Simulation summary

CdSSeZn [P3m1], +2.4% (0001) biaxial strain; PBE; E_strained − E_unstrained: 7.864 meV per atom; average in-plane normal stress (+ tensile, − compressive): 2.227 GPa
fergusonite LaNbO4 [C2/c], -1.5% biaxial strain in the (001) plane; PBEsol; E_strained − E_unstrained: 3.365 meV per atom; average in-plane normal stress (+ tensile, − compressive): -2.571 GPa
NbO8Ru3 [R-3], under uniaxial strain of -3.6% in the [1-100] direction, other dimensions fixed; GFN1-xTB (tight binding); E_strained − E_unstrained: 8.321 meV per atom; axial stress under uniaxial loading (tensile positive): -8.941 GPa
MoS4W, ultrathin sheet, +2% in-plane uniaxial strain perpendicular to the shortest lattice vector; vdW-DF; E_strained − E_unstrained: 4.384 meV per atom; uniaxial stress (tension positive): 2.272 N/m
SnGeO4 [P21/c], +3% biaxial strain in the (001) plane, other dimensions held; PBE (remark: doubtful); E_strained − E_unstrained: 21.03 meV per atom
Bi2Se2Te, ultrathin sheet, biaxial strain ε∥ = -0.8%; RPBE+D3; E_strained − E_unstrained: 1.213 meV per atom; average in-plane stress (tensile positive): -0.647 N/m
AlGa2P3 [P3m1], +1% biaxial strain in (11-20), no Poisson relaxation; MACE-MPA-0 (machine-learned potential); E_strained − E_unstrained: 2.579 meV per atom; average in-plane normal stress (+ tensile, − compressive): 1.946 GPa
C2SiW [P3m1], +0.75% (0001) biaxial strain; PET-OMat-S (machine-learned potential); E_strained − E_unstrained: 1.896 meV per atom; average in-plane normal stress (+ tensile, − compressive): 3.355 GPa
ilmenite-type MnNiO3 [R-3], under uniaxial strain of +4.5% in the [1-100] direction, other dimensions fixed; PET-OMat-S (machine-learned potential) (remark: not the ground state); E_strained − E_unstrained: 17.89 meV per atom; axial stress under uniaxial loading (tensile positive): 12.44 GPa
cubic spinel cadmium indate, +2.25% biaxial strain in (110), no Poisson relaxation; PET-OMat-S (machine-learned potential); E_strained − E_unstrained: 12.44 meV per atom; average in-plane normal stress (+ tensile, − compressive): 5.788 GPa
GeN4Si2 [Cc], uniaxial [010] strain of -2.4%; PBE; E_strained − E_unstrained: 6.499 meV per atom; axial stress under uniaxial loading (tensile positive): -8.145 GPa
rhombohedral BTO, uniaxial [0001] strain of -1%; rigid-ion Morse (force field) (remark: doubtful); E_strained − E_unstrained: 1.249 meV per atom; axial stress under uniaxial loading (tensile positive): -3.130 GPa
AlIn7P3Sb5 [P3m1], +0.8% (0001) biaxial strain; PET-OMAD-S (machine-learned potential); E_strained − E_unstrained: 1.042 meV per atom; average in-plane normal stress (+ tensile, − compressive): 0.687 GPa
AlAsGa3P3 [Amm2], uniaxial [100] strain of -2.4%; PBE; E_strained − E_unstrained: 5.132 meV per atom; axial stress under uniaxial loading (tensile positive): -3.125 GPa
TiO2 (titania) [Fd-3m], -2.4% (001) biaxial strain; LAK; E_strained − E_unstrained: 5.865 meV per atom; average in-plane normal stress (+ tensile, − compressive): -1.512 GPa
HfO8Ti2W [Pm], -0.5% (001) biaxial strain; SevenNet-0 (machine-learned potential); E_strained − E_unstrained: 0.336 meV per atom; average in-plane normal stress (+ tensile, − compressive): -0.973 GPa
PbAl2HfO6 [Imm2], -3% biaxial strain in the (010) plane, other dimensions held; MACE-MPA-0 (machine-learned potential); E_strained − E_unstrained: 28.43 meV per atom; average in-plane normal stress (+ tensile, − compressive): -14.88 GPa
Ga6In6S2Se9Te [P31m], +3.6% (0001) biaxial strain; PBE+D3(BJ); E_strained − E_unstrained: 16.98 meV per atom; average in-plane normal stress (+ tensile, − compressive): 2.595 GPa
rutile-type CaBr2 [P42/mnm], -1% uniaxial strain along [110]; MACE-MPA-0 (machine-learned potential); E_strained − E_unstrained: 0.439 meV per atom; axial stress under uniaxial loading (tensile positive): -0.409 GPa
AlCu4In3O8 [C2/m], -1.5% (001) biaxial strain; PBEsol; E_strained − E_unstrained: 4.774 meV per atom; average in-plane normal stress (+ tensile, − compressive): -3.793 GPa
Fe2Ge2Pr [I4/mmm], [100]–[001] shear strain: +2.25%; MACE-MPA-0 (machine-learned potential) (remark: doubtful: it relaxed to a cell whose proportions differ from the given one's by over 8%); E_strained − E_unstrained: 1.749 meV per atom; shear stress component: 1.480 GPa
Co3Fe [Pmm2], -2% (010) biaxial strain; EAM (force field); E_strained − E_unstrained: 9.953 meV per atom; average in-plane normal stress (+ tensile, − compressive): -7.716 GPa
Pb2ZrTiO6 (PZT 50/50) [P4mm], uniaxial [001] strain of -1%; CHGNet 0.3.0+D3(BJ) (machine-learned potential); E_strained − E_unstrained: 0.391 meV per atom; axial stress under uniaxial loading (tensile positive): -0.958 GPa
Al2Ru [I4/mmm], -1% (001) biaxial strain; optB88-vdW; E_strained − E_unstrained: 2.681 meV per atom; average in-plane normal stress (+ tensile, − compressive): -3.060 GPa